MACE-MPA-0 (machine-learned potential) run on tetragonal Ni2PtY3 in P4/mmm, tetragonal finished: ΔHf = -0.6 eV/atom
MACE-MPA-0 (machine-learned potential) run on GaAl4Sb3As2 in R3m finished: bulk elastic modulus = 56 GPa
optB88-vdW run on trigonal ThCu2Br6 in P-31m, trigonal finished: calculated Eg (direct) = 2.154 eV
DFT-PBEsol run on FePt in P4/mmm, on the lattice of TaPt finished: mean nearest-neighbour distance = 2.790 Å, mean bond length between the Fe site and its 12 nearest neighbours = 2.822 Å
DFT-PBEsol run on orthorhombic AlGa4P4As in Imm2, orthorhombic, ε_biax = +1.6% in the (010) plane, all other strains zero (remark: doubtful) finished: static εr = 13
DFT-r2SCAN run on hexagonal diamond Si in P63/mmc, -1% biaxial strain in the (11-20) plane finished: lowest optical-branch frequency at the BZ center (negative for an imaginary mode) = 102.9 cm^-1
DFT-r2SCAN run on tetragonal Cd6SeTe5 in P-4m2, tetragonal finished: ΔHf = -0.6 eV/atom
r2SCAN+D3(BJ)-ATM run on orthorhombic Au4LaSr in Cmmm, orthorhombic finished: atomic volume = 25 Å³/atom
DFT-r2SCAN run on rhombohedral GaTi2B6 in R-3m, rhombohedral finished: lowest optical-branch frequency at the BZ center (negative for an imaginary mode) = 129.9 cm^-1
DFT-PBEsol run on Li2CdIn in F-43m finished: λ = 0.340, electron mean free path at 300 K = 16.38 nm
PBEsol+DMFT run on monoclinic Nb5Ti in C2/m, monoclinic finished: largest long-lived d-shell local moment in the paramagnetic state = 0.217 μ_B, max. d-shell μ_inst = 1.754 μ_B, quasiparticle mass renormalization = 1.143
r2SCAN+rVV10 run on monoclinic GeSbTe3 in P2_1/m, monoclinic, at 1 GPa finished: lowest optical-branch frequency at the BZ center (negative for an imaginary mode) = 41.86 cm^-1